compound & space group & method & heat of formation [eV/atom] \\
\hline
FeCoNi2 & C2/m & PBE & -0.02 \\